Within PBE0-D3(BJ), gaseous [Ag(OMe)]2 is found to have a Ag-O distance (centre to ligand) of 2.206 Å, an intrinsic atomic orbital charge on the central Ag of 0.68 e, a Bader charge on the central Ag of 0.63 e and a distance between the two central atoms of 2.876 Å.